1. CuBSSe (Cc), +1.6% biaxial strain in the (100) plane, other dimensions held: GGA-PBEsol calculated direct band gap 1.314 eV
2. C₄H₆O₂Se₂ (P-1), at the lattice parameters of C₄H₆O₂S₂: r2SCAN0 calculated direct band gap 3.728 eV
3. GaZnY (Imm2), -3% [001] uniaxial strain, lateral dimensions fixed: GGA-PBEsol density of states within about 0.2 eV of the Fermi energy 0.627 states/eV per atom, strain energy Es 8.778 meV atom⁻¹, applied uniaxial stress (σ > 0 for tension) -4.611 GPa
4. PdFr₂F₆ (Fm-3m): GGA-PBEsol bulk modulus 17 GPa